formula  space group  system  theory  remark  result
Co2Al5  P63/mmc  Pb substituting for Co (12-fold site), 1 in 8  DFT-r2SCAN  -  density of states within about 0.4 eV of the Fermi level 0.362 states/eV per atom
RuTaV2  #216  neutral vanadium monovacancy (v_V) (next to 4 Ta and 4 V), simulation box of 32 atoms  HISS  -  density of states within about 0.4 eV of the Fermi level 0.634 states/eV per atom
CoFe2Ni(11-20) slab  #160  3.7 Å thick film  DFT-HSE06  -  theoretical band gap 0.0 eV
ordered Mg0.25Zn0.75Se0.75Te0.25  #160  -  DFT-HSE06  -  theoretical widest gap near the Fermi level 1.677 eV; theoretical gap between filled and empty levels 1.677 eV
AuCo3Sn2  -  thin film exposing the (10-10) face, approximately 11 Å thick, indexed in the ordered unit cell, with In on the outermost Sn sites  DFT-HSE06  -  theoretical band gap 0.0 eV
Ge6TaV2  #21  Mo replacing vanadium (Mo_V), site fraction 1/8  DFT-PBEsol  -  density of states within about 0.4 eV of the Fermi level 0.450 states/eV per atom
U2SiGeO8  I-4  N substituting for O (next to 1 Ge), 12.5% N  DFT-r2SCAN  -  theoretical widest gap near the Fermi level 1.016 eV; theoretical gap between filled and empty levels 0.299 eV
VMo2TaS8  P3m1  neutral Ta-on-Mo antisite (site 2 of 2), 36-atom cell, from the pure elements  PET-OMat-S (machine-learned potential)  doubtful: it includes the strain energy of another functional's geometry  formation energy -0.5 eV
Al5CoCu2Ru(010) slab  #44  12.3 Å thick film  DFT-PBEsol  -  surface energy 1.3 J/m2
tetragonal perovskite barium metatitanate  -  Ca replacing Ba (Ca_Ba), site fraction 1/8  DFT-PBEsol  -  substitution energy 0.3 eV
GaOSc3  #194  Sn replacing Ga (Sn_Ga), site fraction 1/6  PET-OMAD-S (machine-learned potential)  -  substitution energy -0.4 eV
Ag2SiTe3(010) slab  #9  6.6 Å thick film  MS0  -  theoretical band gap 0.2 eV
Pd3Pt9Al4  Amm2  -  EAM (force field)  doubtful  transverse speed of sound in a polycrystal 1.989 km/s; elastic Debye temperature 271.6 K
beta-Ti3Au  Pm-3n  Pb substituting for Au, 1 in 8  DFT-r2SCAN  -  density of states within about 0.4 eV of the Fermi level 0.956 states/eV per atom
AtBaH  #129  -  DFT-HSE06  -  theoretical smallest direct gap 3.495 eV; hole mass (harmonic mean over directions) 0.539 m_e
CNNb2  #156  W replacing Nb (W_Nb) (site 3 of 4), 6.25% W-doped  DFT-r2SCAN  -  density of states within about 0.4 eV of the Fermi level 0.374 states/eV per atom